Computed values

We ran PBEsol on VMgO3 (space group Cmcm) (-3% (010) biaxial strain, out-of-plane dimension fixed) (remark: doubtful) and found that its average electron effective mass is 2.20 m0.

We ran SG4 on C3H9ClSi (space group P21/m) and found that its average electron effective mass is 0.57 m0.